HSE06 run on GaN, (Mn_Ga–F_N) defect complex, charge +1, spin 5/2, about Cs symmetry, nucleus: Ga with 4 N at 1.91 to 1.97 Å, 3.2 Å from the atom with the most spin, mean of 2 alike (remark: the isotropic part lacks core polarization) finished: principal value of A(⁶⁹Ga) closest to zero = 9.42 MHz, ⁶⁹Ga principal hyperfine coupling constant (second largest in magnitude) = 10.1 MHz, principal value of A(⁶⁹Ga) with the greatest magnitude = 12.0 MHz